Task: estimate the DFT-PBEsol result for the (100) facet of Pb2 S1 Se1 (P4/nmm, #129) (4.3 Å thick film).
Answer: mean distance to the nearest neighbour 2.757 Å, distance between the film's outermost nuclei 2.135 Å and shortest distance between two atoms 2.707 Å

Q: What does DFT-PBEsol give for the (110) surface of rock-salt TaC (Fm-3m) (15.7 Å film)?
A: The mean distance to the nearest neighbour is 2.179 Å, the distance between the film's outermost nuclei is 14.17 Å and the shortest distance between two atoms is 2.087 Å.

Q: What does DFT-r2SCAN give for the (100) facet of Al3 Cu3 Ru4 (C2/m, #12) (7.3 Å thick film)?
A: The mean distance to the nearest neighbour is 2.503 Å, the distance between the film's outermost nuclei is 5.816 Å and the shortest distance between two atoms is 2.472 Å.

Q: What does DFT-r2SCAN give for the (11-20) surface of HgZnSeTe (P3m1) (12.9 Å film)?
A: The mean distance to the nearest neighbour is 2.528 Å, the distance between the film's outermost nuclei is 11.23 Å and the shortest distance between two atoms is 2.374 Å.

Task: estimate the DFT-PBE result for the (100) facet of Fe6 Mn1 (C2/m, #12) (8.9 Å thick film).
Answer: mean distance to the nearest neighbour 2.432 Å, distance between the film's outermost nuclei 8.041 Å and shortest distance between two atoms 2.388 Å

Q: What does DFT-r2SCAN give for the (100) facet of Al3 Ni2 Ru1 (Cmmm, #65) (4.0 Å thick film)?
A: The mean distance to the nearest neighbour is 2.481 Å, the distance between the film's outermost nuclei is 2.204 Å and the shortest distance between two atoms is 2.476 Å.

Task: estimate the PBE+D3(BJ) result for a sheet of InTe (R3m) (1 layer).
Answer: mean distance to the nearest neighbour 2.815 Å, height between the outermost atoms 5.596 Å and lattice constant a 4.293 Å

Q: What does DFT-PBE give for the (110) facet of C2 Hf1 Nb1 (P4/mmm, #123) (9.1 Å thick film)?
A: The mean distance to the nearest neighbour is 2.203 Å, the distance between the film's outermost nuclei is 6.881 Å and the shortest distance between two atoms is 2.067 Å.

Q: What does DFT-PBEsol give for the (001) facet of Fe1 S2 Se2 Ti2 (C2/m, #12) (15.7 Å thick film) (remark: doubtful)?
A: The mean distance to the nearest neighbour is 2.344 Å, the distance between the film's outermost nuclei is 15.23 Å and the shortest distance between two atoms is 2.279 Å.

Task: estimate the DFT-r2SCAN result for the (10-10) surface of wurtzite HgS (P63mc) (14.4 Å film).
Answer: mean distance to the nearest neighbour 2.517 Å, distance between the film's outermost nuclei 12.57 Å and shortest distance between two atoms 2.437 Å

Task: estimate the DFT-PBE result for the (111) facet of vacancy-ordered double perovskite rubidium hexachlorotellurate(IV) (Fm3̄m, #225) (6.1 Å thick film).
Answer: mean distance to the nearest neighbour 2.763 Å, distance between the film's outermost nuclei 2.938 Å and shortest distance between two atoms 2.566 Å

Task: estimate the rev-vdW-DF2 result for a sheet of Ge2TeSe (Pmc21) (2 layers) (remark: doubtful: the cells may differ in a second way, such as a distortion that only some of them made, so their differences needn't come from the stated change).
Answer: mean distance to the nearest neighbour 2.657 Å, height between the outermost atoms 8.848 Å and mean spacing of the layers 5.970 Å

Q: What does DFT-r2SCAN give for the (110) facet of C3 Hf2 Ti1 (I4/mmm, #139) (4.5 Å thick film)?
A: The mean distance to the nearest neighbour is 2.151 Å, the distance between the film's outermost nuclei is 2.223 Å and the shortest distance between two atoms is 2.018 Å.

Task: estimate the PBE+D3(BJ) result for a freestanding sheet of In6 S1 Se5 (Cm, #8) (2-layer stack).
Answer: mean distance to the nearest neighbour 2.630 Å, height between the outermost atoms 13.71 Å and mean spacing of the layers 8.286 Å

Q: What does DFT-PBEsol give for the (010) surface of Ta2AsP (Imm2) (6.8 Å film)?
A: The mean distance to the nearest neighbour is 2.502 Å, the distance between the film's outermost nuclei is 5.616 Å and the shortest distance between two atoms is 2.466 Å.

Q: What does DFT-PBEsol give for the (100) facet of dicesium trisulfide (Cmc2₁, #36) (7.6 Å thick film)?
A: The mean distance to the nearest neighbour is 2.586 Å, the distance between the film's outermost nuclei is 6.798 Å and the shortest distance between two atoms is 2.062 Å.